## AgPdY3 (space group No. 146)
r2SCAN results
volume: 25.6 Å^3/atom

## LuH (space group Fm-3m)
r2SCAN results
volume: 13.5 Å^3/atom

## Zn3RuH (space group No. 74)
r2SCAN results
volume: 11.4 Å^3/atom

## MoSeS (space group P-3m1)
r2SCAN+rVV10 results
volume: 19.4 Å^3/atom